* HfV2Al3In [Fmm2, orthorhombic]: LAK (remark: doubtful: it includes the strain energy of another functional's geometry) alloy formation enthalpy from the I4/mmm parent compounds HfV2In4 and HfV2Al4 36.68 meV atom⁻¹